elementary step BH2F* + * → BHF* + H* on Ru(0001) / harmonic transition-state theory on rev-vdW-DF2 (remark: this method missed its lab check on barriers; a bond is so stretched that an adsorbate may be little more than its pieces; a reactant or product has no intact minimum) / log10 k_fwd (s⁻¹) at 200 °C 12.4 / log10 k_fwd (s⁻¹) at 300 °C 12.5 / log10 k_fwd (s⁻¹) at 400 °C 12.6
formation of Mo(C6H6)* and C6H6* from Mo(C6H6)2* on the (110) facet of Mo already carrying 1.1 C6H6* per nm², in-plane cell area 1.75 nm² / harmonic transition-state theory on r²SCAN+rVV10//rev-vdW-DF2 (remark: the same calculation in rev-vdW-DF2 missed its lab check on clean surfaces' barriers; the barrier may be too high, as the path starts above the reactants' lowest state; a lower path, on which other bonds change too, may exist; the path may rise further; only an estimate, as no saddle converged; may be too fast, as any rise to the separated fragments isn't counted) / log10 k_fwd (s⁻¹) at 200 °C -3.5 / log10 k_fwd (s⁻¹) at 300 °C -0.8 / log10 k_fwd (s⁻¹) at 400 °C 1.1